Computed values

HSE06 ΔSCF on r2SCAN+rVV10 geometries run on α-cristobalite SiO₂(101) with 4.9 Q³ silanols/nm², C atom (in C10H10O3Sc; bonded to H and 2 C; C-C 1.35 to 1.47 Å) of the adsorbed product of the step O-Sc(C5H5)2* + O3 → O-Sc(C5H5)(C5H5O3)* (earlier: ScCp3 binds at O-H and loses Cp as CpH), surface coverage 0.61 nm⁻² (remark: not checked against measurements; the product may have lower forms) finished: core-level C 1s binding-energy shift (relative to C bonded to H, 2 C and Sc in gaseous ScCp3) = 0.32 eV